SnAlS2 [I4/mcm, tetragonal] was studied in HSE, where its density of states within about 0.2 eV of the Fermi level equals 0.258 states/eV per atom.